DFT results

At the DFT-r2SCAN level, triclinic Al3InGa4Sb8 (space group P1, No. 1) (remark: doubtful: it includes the strain energy of another functional's geometry) shows a formation energy referenced to the Cm phases of InGaSb2 and AlGaSb2 of 2.080 meV/atom.